Computed values

Calculations on NaLiTa2Se6 (Cmmm, No. 65) with PBEsol yield a density of states N(E) averaged over approximately E_F ± 0.2 eV of 0.228 states/eV per atom.
Calculations on HfNaTeSe (R3m) (at 8 GPa) with r2SCAN+rVV10 yield a density of states N(E) averaged over approximately E_F ± 0.2 eV of 0.384 states/eV per atom and a mean Fermi speed of 5.490 10⁵ m/s.
Calculations on Sn2GePb (I212121) with PBEsol yield a density of states N(E) averaged over approximately E_F ± 0.2 eV of 0.136 states/eV per atom.
Calculations on WTiSi2 (Pmc2_1, No. 26) (+1.5% uniaxial strain along [010]) with PBEsol yield a density of states N(E) averaged over approximately E_F ± 0.2 eV of 0.701 states/eV per atom, a strain energy of 3.456 meV/atom and a longitudinal stress in uniaxial tension (+) or compression (−) of 5.258 GPa.
Calculations on Bi2Cd (I4/mmm, No. 139) (on the lattice of Bi2Pd) with LDA yield a density of states N(E) averaged over approximately E_F ± 0.2 eV of 0.455 states/eV per atom and a mean Fermi speed of 10.78 10⁵ m/s.
Calculations on Ni4GeSi3 (R3, No. 146) (-3.6% biaxial strain in the (0001) plane) with LDA yield a density of states N(E) averaged over approximately E_F ± 0.2 eV of 0.427 states/eV per atom, a strain energy of 26.44 meV/atom and a mean biaxial stress (tension positive) of -10.28 GPa.
With PBE, we obtain for CoCu (P2/m, No. 10) a density of states N(E) averaged over approximately E_F ± 0.2 eV of 0.863 states/eV per atom, a spin polarisation in the vicinity of the Fermi level of -60.20 % and a maximum local spin moment of 1.659 μ_B.
With PBEsol, we obtain for CsCl-type PdMg a density of states N(E) averaged over approximately E_F ± 0.2 eV of 0.453 states/eV per atom and a mean Fermi speed of 7.840 10⁵ m/s.